First-principles data

Task: estimate the r2SCAN result for monoclinic Cu$_2$InTe$_4$Tl (C2, #5) (remark: doubtful: it includes the strain energy of another functional's geometry).
Answer: enthalpy of mixing ΔH$_{mix}$ from the I-42d end members CuInTe$_2$ and CuTlTe$_2$ 0.818 meV per atom